First-principles data

## Si0.15625Ge0.78125Sn0.0625/SiGe (Ge content 18.75%), strained to Si0.75Ge0.25 (001)
HSE06 + SOC results
conduction band offset E_c(Si0.8125Ge0.1875) − E_c(Si0.15625Ge0.78125Sn0.0625): -0.270 eV
valence band offset E_v(Si0.15625Ge0.78125Sn0.0625) − E_v(Si0.8125Ge0.1875): 0.782 eV
calculated band gap of Si0.15625Ge0.78125Sn0.0625: 0.495 eV
calculated band gap of Si0.8125Ge0.1875: 1.01 eV

## P4/ncc Sr3SiO5 (110) on Pna2_1 CdP2 (010)
r²SCAN+rVV10 with HSE06 band edges results
valence band offset E_v(Sr3SiO5) − E_v(CdP2): -1.25 eV
conduction band offset E_c(Sr3SiO5) − E_c(CdP2): 2.24 eV